Computed values

gas-phase reaction Ir(C5Me5)(CO)2 → Ir(CO)2 + C5Me5 | r2SCAN-D4//PBE0-D3(BJ) (remark: not checked against measurements; spin-orbit coupling is treated only roughly) | bond dissociation enthalpy, ΔH_298 377.4 kJ mol⁻¹